Computed values

Task: estimate the DD-PBE0 on HSE06 geometries result for a complex of Te substituting for As and Ga on the As site in GaAs (gallium arsenide) (charge state 0, total spin 1/2, point group approx. Cs).
Answer: net spin magnetization summed over all As sites 0.37 electrons, net spin magnetization summed over all Ga sites 0.59 electrons and net spin magnetization summed over all Te sites 0.04 electrons

Q: What does DD-PBE0 on HSE06 geometries give for a complex of Si substituting for Ga and Si substituting for Ga in GaP (gallium phosphide) (charge +1, spin 1/2, about C2v symmetry, nucleus: Ga with 4 P at 2.35 to 2.39 Å, 3.78 Å from the atom with the most spin, mean of 4 alike) (remark: the isotropic part lacks core polarization)?
A: The Fermi contact term for ⁶⁹Ga is 16.7 MHz and the anisotropic part (A∥ − a_iso)/2 of the ⁶⁹Ga hyperfine interaction is -0.58 MHz.

Task: estimate the binary-encounter-Bethe (BEB) theory on G0W0 levels//ωB97X-D3(BJ) result for gaseous ZrHCl3 (name: trichlorohydridozirconium) (remark: not checked against measurements).
Answer: electron-impact TICS at 12 eV 0.0474 Å², electron-impact TICS at 15 eV 1.95 Å², electron-impact TICS at 20 eV 5.80 Å², electron-impact TICS at 30 eV 10.5 Å², electron-impact TICS at 50 eV 14.1 Å² and electron-impact TICS at 70 eV 14.7 Å²

Q: What does PBEsol on HSE06 geometries give for a complex of Ta substituting for Hf and Ga substituting for Hf in ordered Hf0.5Zr0.5O2 in Pc (polar orthorhombic phase, Hf and Zr in alternate (001) planes, charge -1, spin 1/2, about C1 symmetry, nucleus: Zr with 7 O at 2.08 to 2.29 Å, 3.39 Å from the atom with the most spin) (remark: not checked against measurements)?
A: The ⁹¹Zr quadrupole coupling constant CQ is 27.7 MHz.

Q: What does r²SCAN on r²SCAN+rVV10 geometries give for a slab model of the orthorhombic Pca21 ZrO2 (011) surface (free-standing, 8 cation layers) (c-axis polarization, per 38 Å² cell: 1 extra NH2⁻ on the positive side, 1 extra H⁺ on the negative side) (remark: not checked against measurements; the bare film is only metastable)?
A: The reaction energy relative to the bare film per pair of charges added to the surfaces, with uptake of NH3 (negative if favorable) is -1.961 eV.

Q: What does r2SCAN give for an extra La atom in porous OSG (SiCOH) with CH3:Si = 2:3 (charge +1, Fermi level at the gap centre, ⟨lowest-energy site⟩ averaged over the simulation cells) (remark: not checked against measurements; the glass is a bond-switching model)?
A: The solution energy with respect to elemental bulk La is -0.75 eV and the solution energy (atomic La reference) is -4.68 eV.

Q: What does optB88-vdW//rev-vdW-DF2 give for the reaction Ru(dmbd)(CO)3* → Ru(CH3C(CH2)C(CH2)CH2)(CO)3* + H* on Al-terminated RuAl(100) precovered with 6.2 CH3 per nm² (1.61 nm² cell, dmbd: 2,3-dimethylbutadiene) (remark: the same calculation in rev-vdW-DF2 missed its lab check on clean surfaces' barriers; the barrier may be too high, as the path starts above the reactants' lowest state)?
A: The barrier height from the adsorbed reactant to the transition state is 2.13 eV and the energy of the activated complex relative to the reactant in the gas phase is 1.26 eV.

Q: What does HSE06 give for As substituting for Mg in ordered Mg0.5Zn0.5O in Pmc21 (atomically ordered alloy) (remark: this charge state isn't settled)?
A: The distance between As and its nearest neighbor O in the +3 charge state is 1.70 Å, the off-center distance of the As dopant, charge state +3 is 0.04 Å, the distance between As and its nearest neighbor O in the +1 charge state is 1.81 Å and the off-center distance of the As dopant, charge state +1 is 0.06 Å.

Q: What does r2SCAN give for Co at the coincidence interface of Ir(111) with β-Si3N4(0001) (one solute atom per 1.60 nm², matched at 25:3 surface cells, rotated by 30°, Si3N4 strained by 3.2% and 3.2%) (remark: this method missed its lab check; an idealized interface, with no sites tried inside the Si3N4; the fracture surfaces are metastable; includes a transfer of charge that parted faces wouldn't have)?
A: The Rice-Wang change in work of separation per solute atom, solute on the Si3N4 fracture surface (negative if embrittling) is 0.88 eV and the solute-induced change in the work of separation per unit area, with the solute left on the Si3N4 fracture surface is 0.09 J/m2.

Q: What does harmonic transition-state theory on r²SCAN+rVV10//rev-vdW-DF2 give for the reaction SiHCl3* → SiHCl2* + Cl* on Si-terminated tetragonal MoSi2(112) precovered with 2.4 (CH3)3CN per nm² (simulation cell of 1.65 nm² in the surface plane) (remark: the same calculation in rev-vdW-DF2 missed its lab check on clean surfaces' barriers; the barrier may be too low, as DFT didn't follow the whole path)?
A: The log10 k_fwd (s⁻¹) at 200 °C is -4.6, the log10 k_fwd (s⁻¹) at 300 °C is -1.8, the log10 k_fwd (s⁻¹) at 400 °C is 0.2 and the log10(reaction probability per collision from the gas) at 300 °C, site blocking by the layer ignored is -14.9.

Task: estimate the HSE06 ΔSCF on r²SCAN geometries result for a complex of Be substituting for Al and B substituting for Al in AlN (aluminum nitride) (charge -1, atom: B with 4 N at 1.62 to 1.73 Å, part of the defect) (remark: such values missed their lab check, which had only other elements).
Answer: B 1s core-level binding energy shift relative to substitutional B on the Al site in charge state 0 -0.65 eV

Q: What does PBE0-D3(BJ)/SMD//B3LYP-D4 give for the aqueous cleavage of the Si-C bond of the corner unit SiH-CH2 of the Si4(CH2)6 cage, H-terminated at its other corners (cluster model of SiC), by OH⁻ (with 3 extra water molecules treated explicitly, 1 mol L⁻¹ etchant, direct pathway involving no adduct) (remark: this method missed its lab check; the change with temperature is unreliable)?
A: The decadic logarithm of the Eyring–Polanyi rate per bond in s⁻¹ at 80 °C with etchant at 1 mol dm⁻³ is -9.2.

Task: estimate the B3LYP-D4/C-PCM result for the second transition state in the aqueous cleavage of the Si-H bond of Si-H on the dimer of a nine-atom cage cut from Si(100) and capped with H (a cluster model of silicon) by NH2O⁻ (3 further explicit waters, etchant at 1 mol/L, associative path; at this point: Si-H breaks and H transfer).
Answer: Si–H(leaving group) distance 2.640 Å and imaginary frequency magnitude 1167 1/cm

Q: What does LAK with a full core hole on r²SCAN geometries give for a random O atom in amorphous In-Ga oxide (In:Ga = 2:1) (defect-free) (remark: such values missed their lab check; a learned potential made the glass)?
A: The centroid of the O K-edge X-ray absorption spectrum between 528 and 548 eV, broadened by 1 eV, aligned to the experimental peak of ZnO and averaged over the 12 sites where O is coordinated by 4 In is 538.28 eV and the O K-edge XAS centroid (528–548 eV, 1 eV broadening, calibrated to the measured ZnO peak), averaged over the 6 sites bonded to 1 In and 2 Ga is 538.66 eV.

Task: estimate the rev-vdW-DF2 on r²SCAN+rVV10 geometries result for the reaction Si-O + NH3 → Si-NH2 + H-O of one molecule with one Si-O bond in amorphous CaMgSi2O6 (at one 1.68 Å bond picked as typical, with the attacked Si bonded to 4 O, and the leaving O to 2 Si and 1 Mg at angles of 96° and 126° to the bond) (remark: barely checked against measurements; a learned potential made the glass; other bonds change too; probably about 0.2 eV too low, to judge by coupled cluster on molecules; the search is unsure in glasses with a metal; includes a lasting rearrangement of the glass).
Answer: energy of the transition state with respect to the separated reactants (free molecule and glass) 2.09 eV

Task: estimate the LAK ΔSCF on r²SCAN geometries result for a Ga atom (neighbours O at 1.87, 1.88, 1.91, 1.94 and 2.30 Å; nearest metal Zn at 2.98 Å; 2.84 Å from the defect) at interstitial H (charge +1; as a hydroxyl; nearest metals Ga at 2.3 Å, In at 2.5 Å, In at 2.5 Å, Ga at 2.6 Å and Ga at 2.8 Å) in amorphous phase of In-Ga-Zn-O with 1:4:1 cation stoichiometry (remark: not checked against measurements; a learned potential made the glass; without the cell's charged background, about 0.2 eV higher per unit of positive charge).
Answer: core-electron binding energy shift ΔCEBE of Ga 2p from the Ga mean in the defect-free film 0.52 eV